First-principles data

formula & space group & system & method & remark & result \\
\hline
monoclinic Mn2MoSi & C2/m & - & r2SCAN & - & density of states N(E) averaged over approximately E_F ± 0.4 eV 0.509 states/eV per atom; G_VRH 143.1 GPa; Young's modulus (Voigt–Reuss–Hill average) 366.3 GPa; Hill-averaged Poisson ratio 0.280; longitudinal sound velocity v_l (polycrystalline) 7.558 km s⁻¹; transverse wave speed c_T in a polycrystalline solid 4.181 km s⁻¹ \\
rhombohedral Ba3SbO6 & R-3 & Bi dopant on a Sb site (Bi_Sb), 1/4 substitution & r²SCAN+SOC & - & density of states N(E) averaged over approximately E_F ± 0.4 eV 0.830 states/eV per atom \\
monoclinic Ni4CaSrF12 & C2/m & - & r²SCAN+rVV10 & - & maximum local spin moment 1.757 Bohr magnetons \\
triclinic Ga3AlBa6Ge2Si2 & P1 & - & PBEsol & - & density of states N(E) averaged over approximately E_F ± 0.4 eV 0.498 states/eV per atom; ΔE_mix vs. C2/c Ba3Al2GeSi and C2/c Ba3Ga2GeSi -0.478 meV per atom \\
tetragonal TiCu2Li2S4 & I-42m & - & vdW-DF-C09 & - & computed maximum gap around the Fermi energy 1.693 eV; computed HOMO-LUMO gap 1.693 eV \\
o-silicon diphosphide & Pnma & 2D sheet, layer count 1 & LDA & - & ionization potential 5.94 eV \\
tetragonal Al6RhBa & P4/mmm & Tl dopant on an Al site (Tl_Al) (next to 5 Al), 1/24 substitution & r2SCAN & - & substitutional energy 0.13 eV \\
trigonal Ni2Co & P-3m1 & (0001) facet, 12.0 Å thick & PET-OMat-S (machine-learned potential) & - & surface formation energy 1.89 J/m2 \\
monoclinic Sn5Ge8Si & Cm & neutral Ge vacancy (V_Ge) (site 6 of 8), periodic cell with 42 atoms & AM05 & - & density of states N(E) averaged over approximately E_F ± 0.4 eV 0.189 states/eV per atom \\
orthorhombic BiSrLi & Pnma & (1 0 0) facet, 16.2 Å thick & WC & doubtful: it includes the strain energy of another functional's geometry & surface formation energy 0.88 J/m2 \\
tetragonal Bi2Sr4O & I4/mmm & - & r2SCAN & - & m_h* (harmonic average over directions) 0.242 m0 \\
tetragonal PtCo2Fe13 & P4/mmm & - & optB88-vdW & doubtful: it includes the strain energy of another functional's geometry & formation enthalpy -0.02 eV/atom \\
rhombohedral Bi2Ag3K2Fr & R-3m & - & PET-MAD-S 1.6 (machine-learned potential) & - & bulk modulus 18 GPa \\
orthorhombic MoV2Ge6 & C222 & (0 0 1) facet, 6.6 Å thick & HSE06 & - & density of states N(E) averaged over approximately E_F ± 0.2 eV 0.400 states/eV per atom; spin polarization around the Fermi energy -4.54 %; maximum local spin moment 2.036 Bohr magnetons \\
Ba2AgSi & - & (11-20) film, about 9 Å thick (on the ordered crystal's own axes), with Cu for the outermost Ag & HSE06 & doubtful: the cells may be in different spin or electronic states, so their differences needn't come from the stated change & computed lowest direct bandgap 0.387 eV \\
monoclinic ScBr2I & C2/m & - & r²SCAN+D3(BJ) & - & m_h* (harmonic average over directions) 0.750 m0 \\
tetragonal Ag2Au & I41/amd & neutral Ag vacancy (V_Ag) (next to 8 Ag and 4 Au), silver-rich, 24 atoms/cell & PET-MAD-S 1.6 (machine-learned potential) & - & E_form 0.82 eV \\
tetragonal IrNb & P4/mmm & Ta dopant on a Nb site (Ta_Nb), 1/16 substitution & AM05 & - & density of states N(E) averaged over approximately E_F ± 0.4 eV 0.833 states/eV per atom \\
orthorhombic CdKRbSi & Amm2 & - & SCAN & - & atomic volume 34.6 A^3/atom \\
Cu & C2/m & Fe substituting for Cu (site 1 of 2), 1 in 27 & HSE06 & doubtful: it includes the strain energy of another functional's geometry & substitutional energy 0.59 eV \\
Ti4GaC2S & P-6m2 & - & SOGGA & - & computed energy gap 0.00 eV \\
tetragonal lithium chloride & P42/mnm & (1 0 1) facet, 10.1 Å thick & r2SCAN & - & E_vac − E_CBM 1.30 eV \\
monoclinic TiZnSiO5 & Cc & Al dopant on a Zn site (Al_Zn), 1/4 substitution & PBEsol & - & net spin magnetisation per cell 1 Bohr magnetons; maximum local spin moment 0.328 Bohr magnetons \\
Hf2NbZr3GeSi2 & Amm2 & - & PET-MAD-S 1.6 (machine-learned potential) & - & bulk modulus 122 GPa \\